First-principles data

Compound; Space group; Case; Functional; Remark; Substitutional energy [eV]
tetragonal LaCu2Si2; I4/mmm; arsenic dopant on a silicon site (As_Si), substituted fraction x = 1/10; r²SCAN; doubtful: it includes the strain energy of another functional's geometry; -0.54